Simulation summary

In4Sb3As in Pm-3m
functional: DFT-PBEsol
remark: doubtful: the cell and its end members may not have kept one structure
ΔE_mix vs. Fm-3m InAs and Fm-3m InSb: 30.14 meV per atom